Relaxed structures from a DFT study of the reaction AlCl3 → AlCl2* + Cl* (dissociative adsorption) on bare Ta(110)

They can include metastable forms and reference structures, such as a clean host or a free molecule. Learned potentials proposed many of the starting structures, and made any amorphous part.

A slab (AlCl3Ta64), relaxed in r2SCAN+rVV10 with the first 32 atoms held:
68
Lattice="11.4097 0 0 -3.8032 10.7572 0 0 0 25" pbc="T T F"
Ta 0.951 1.345 6
Ta 3.803 1.345 6
Ta 6.656 1.345 6
Ta 9.508 1.345 6
Ta 0 4.034 6
Ta 2.852 4.034 6
Ta 5.705 4.034 6
Ta 8.557 4.034 6
Ta -0.951 6.723 6
Ta 1.902 6.723 6
Ta 4.754 6.723 6
Ta 7.606 6.723 6
Ta -1.902 9.412 6
Ta 0.951 9.412 6
Ta 3.803 9.412 6
Ta 6.656 9.412 6
Ta 0 0 8.329
Ta 2.852 0 8.329
Ta 5.705 0 8.329
Ta 8.557 0 8.329
Ta -0.951 2.689 8.329
Ta 1.902 2.689 8.329
Ta 4.754 2.689 8.329
Ta 7.606 2.689 8.329
Ta -1.902 5.379 8.329
Ta 0.951 5.379 8.329
Ta 3.803 5.379 8.329
Ta 6.656 5.379 8.329
Ta -2.852 8.068 8.329
Ta 0 8.068 8.329
Ta 2.852 8.068 8.329
Ta 5.705 8.068 8.329
Ta 0.957 1.341 10.649
Ta 3.817 1.347 10.636
Ta 6.657 1.35 10.625
Ta 9.51 1.353 10.63
Ta -0.01 4.019 10.608
Ta 2.853 4.029 10.641
Ta 8.555 4.04 10.631
Ta 7.592 6.717 10.634
Ta 6.664 9.417 10.647
Ta 5.703 4.035 10.655
Ta -0.943 6.722 10.658
Ta 1.918 6.726 10.659
Ta 4.753 6.724 10.651
Ta -1.896 9.41 10.699
Ta 0.955 9.401 10.668
Ta 3.802 9.408 10.684
Ta 5.719 0 12.84
Ta 0.959 5.363 12.838
Ta 8.574 0.038 12.86
Ta 11.383 0.04 12.877
Ta 2.884 0.086 12.94
Ta 1.913 2.692 12.902
Ta 4.766 2.663 12.898
Ta 7.615 2.694 12.869
Ta 10.446 2.692 12.878
Ta -1.885 5.372 12.883
Ta 3.796 5.354 12.89
Ta 6.691 5.378 12.891
Ta 8.489 7.997 12.94
Ta 5.713 8.066 12.854
Ta 0.05 8.012 12.954
Ta 2.855 8.044 13.152
Cl -1.552 9.17 14.738
Al 1.704 6.381 15.195
Cl 3.025 8.252 15.634
Cl 1.223 5.713 17.126

A slab (AlCl3Ta64), relaxed in r2SCAN+rVV10 with the first 32 atoms held:
68
Lattice="11.4097 0 0 -3.8032 10.7572 0 0 0 25" pbc="T T F"
Ta 0.951 1.345 6
Ta 3.803 1.345 6
Ta 6.656 1.345 6
Ta 9.508 1.345 6
Ta 0 4.034 6
Ta 2.852 4.034 6
Ta 5.705 4.034 6
Ta 8.557 4.034 6
Ta -0.951 6.723 6
Ta 1.902 6.723 6
Ta 4.754 6.723 6
Ta 7.606 6.723 6
Ta -1.902 9.412 6
Ta 0.951 9.412 6
Ta 3.803 9.412 6
Ta 6.656 9.412 6
Ta 0 0 8.329
Ta 2.852 0 8.329
Ta 5.705 0 8.329
Ta 8.557 0 8.329
Ta -0.951 2.689 8.329
Ta 1.902 2.689 8.329
Ta 4.754 2.689 8.329
Ta 7.606 2.689 8.329
Ta -1.902 5.379 8.329
Ta 0.951 5.379 8.329
Ta 3.803 5.379 8.329
Ta 6.656 5.379 8.329
Ta -2.852 8.068 8.329
Ta 0 8.068 8.329
Ta 2.852 8.068 8.329
Ta 5.705 8.068 8.329
Ta 0.943 1.351 10.626
Ta 9.517 1.37 10.623
Ta 0.001 4.033 10.618
Ta 2.844 4.039 10.626
Ta 5.688 4.027 10.612
Ta 8.558 4.038 10.641
Ta -0.955 6.721 10.641
Ta 1.881 6.706 10.623
Ta -1.9 9.431 10.612
Ta 6.647 1.336 10.705
Ta 3.781 1.36 10.658
Ta 4.76 6.729 10.659
Ta 7.609 6.721 10.678
Ta 0.957 9.424 10.704
Ta 3.793 9.42 10.668
Ta 6.653 9.405 10.659
Ta 8.64 0.056 12.849
Ta 2.827 7.971 12.848
Ta 11.398 0.016 12.894
Ta 2.715 0.065 12.894
Ta -0.954 2.727 12.893
Ta 1.854 2.723 12.881
Ta 4.647 2.798 12.894
Ta 6.612 5.288 12.891
Ta -1.865 5.353 12.889
Ta 0.915 5.37 12.893
Ta 3.785 5.385 12.894
Ta -2.781 8.14 12.891
Ta 7.629 2.716 12.954
Ta -0.018 8.038 12.953
Ta 5.714 8.061 12.995
Ta 1.98 10.702 13.07
Cl 7.436 6.844 14.697
Cl 6.033 1.902 14.8
Al 4.01 9.266 14.795
Cl 0.219 9.812 14.8

A slab (AlCl3Ta64), relaxed in r2SCAN+rVV10 with the first 32 atoms held:
68
Lattice="11.4097 0 0 -3.8032 10.7572 0 0 0 25" pbc="T T F"
Ta 0.951 1.345 6
Ta 3.803 1.345 6
Ta 6.656 1.345 6
Ta 9.508 1.345 6
Ta 0 4.034 6
Ta 2.852 4.034 6
Ta 5.705 4.034 6
Ta 8.557 4.034 6
Ta -0.951 6.723 6
Ta 1.902 6.723 6
Ta 4.754 6.723 6
Ta 7.606 6.723 6
Ta -1.902 9.412 6
Ta 0.951 9.412 6
Ta 3.803 9.412 6
Ta 6.656 9.412 6
Ta 0 0 8.329
Ta 2.852 0 8.329
Ta 5.705 0 8.329
Ta 8.557 0 8.329
Ta -0.951 2.689 8.329
Ta 1.902 2.689 8.329
Ta 4.754 2.689 8.329
Ta 7.606 2.689 8.329
Ta -1.902 5.379 8.329
Ta 0.951 5.379 8.329
Ta 3.803 5.379 8.329
Ta 6.656 5.379 8.329
Ta -2.852 8.068 8.329
Ta 0 8.068 8.329
Ta 2.852 8.068 8.329
Ta 5.705 8.068 8.329
Ta 9.509 1.345 10.635
Ta 0.941 1.351 10.649
Ta 3.802 1.351 10.638
Ta 6.673 1.358 10.615
Ta 0.003 4.042 10.644
Ta 5.711 4.025 10.637
Ta 8.552 4.02 10.606
Ta -1.91 9.409 10.645
Ta 0.96 9.415 10.637
Ta 3.806 9.403 10.642
Ta 6.654 9.41 10.642
Ta 2.864 4.019 10.65
Ta -0.942 6.718 10.68
Ta 1.908 6.714 10.721
Ta 4.767 6.704 10.66
Ta 7.618 6.723 10.652
Ta 2.824 0.026 12.876
Ta 5.747 0.024 12.855
Ta 4.786 2.645 12.928
Ta -0.931 2.696 12.864
Ta 1.91 2.701 12.884
Ta 7.634 2.682 12.879
Ta 3.889 5.268 12.911
Ta 6.678 5.349 12.881
Ta 9.459 5.286 12.913
Ta 5.762 8.055 12.863
Ta 8.531 8.099 12.913
Ta 4.747 10.735 12.876
Ta 7.562 10.749 12.892
Ta 0.94 5.324 12.998
Ta 2.85 8.121 12.983
Ta 0.021 8.183 12.961
Cl -0.814 6.591 14.735
Cl 2.548 6.322 14.787
Al 0.617 10.022 15.051
Cl 0.565 9.715 17.123

A slab (AlCl3Ta64), relaxed in r2SCAN+rVV10 with the first 32 atoms held:
68
Lattice="11.4097 0 0 -3.8032 10.7572 0 0 0 25" pbc="T T F"
Ta 0.951 1.345 6
Ta 3.803 1.345 6
Ta 6.656 1.345 6
Ta 9.508 1.345 6
Ta 0 4.034 6
Ta 2.852 4.034 6
Ta 5.705 4.034 6
Ta 8.557 4.034 6
Ta -0.951 6.723 6
Ta 1.902 6.723 6
Ta 4.754 6.723 6
Ta 7.606 6.723 6
Ta -1.902 9.412 6
Ta 0.951 9.412 6
Ta 3.803 9.412 6
Ta 6.656 9.412 6
Ta 0 0 8.329
Ta 2.852 0 8.329
Ta 5.705 0 8.329
Ta 8.557 0 8.329
Ta -0.951 2.689 8.329
Ta 1.902 2.689 8.329
Ta 4.754 2.689 8.329
Ta 7.606 2.689 8.329
Ta -1.902 5.379 8.329
Ta 0.951 5.379 8.329
Ta 3.803 5.379 8.329
Ta 6.656 5.379 8.329
Ta -2.852 8.068 8.329
Ta 0 8.068 8.329
Ta 2.852 8.068 8.329
Ta 5.705 8.068 8.329
Ta 6.662 1.336 10.637
Ta 9.503 1.332 10.606
Ta 0.954 1.353 10.644
Ta -0.96 6.72 10.645
Ta 1.91 6.726 10.638
Ta 4.757 6.715 10.642
Ta 7.604 6.722 10.641
Ta -1.912 9.42 10.648
Ta 0.95 9.419 10.638
Ta 3.82 9.426 10.614
Ta 6.655 9.413 10.635
Ta 3.814 1.33 10.65
Ta 0.008 4.029 10.68
Ta 2.858 4.025 10.72
Ta 5.717 4.015 10.659
Ta 8.568 4.034 10.651
Ta 0.018 0.007 12.863
Ta 2.86 0.011 12.883
Ta 4.84 2.579 12.911
Ta 10.409 2.601 12.914
Ta 7.63 2.662 12.881
Ta 6.71 5.367 12.863
Ta 9.479 5.411 12.912
Ta 5.695 8.047 12.878
Ta -0.028 8.093 12.877
Ta 2.894 8.094 12.855
Ta 8.511 8.061 12.891
Ta 1.933 10.714 12.928
Ta 4.78 10.751 12.877
Ta 1.892 2.635 12.998
Ta 3.799 5.433 12.983
Ta 0.971 5.491 12.962
Cl 0.152 3.891 14.737
Cl 3.504 3.631 14.787
Al 1.572 7.325 15.049
Cl 1.518 7.021 17.122
